Simulation summary

Formula, Case, Method, Remark, Segregation energy from a substitutional site in bulk NiSi2 (negative if bound) [eV]
As substituting for Si at the coincidence interface of Si-terminated NiSi2(111) with N-terminated TiN(111), "substituting for Si 3.2 Å from the interface plane, one solute atom per 0.88 nm², matched at 7:12 surface cells, rotated by 10.9°, TiN strained by -2.8% and -2.8%", r²SCAN, "not checked against measurements; an idealized interface, with no sites tried inside the TiN", -0.47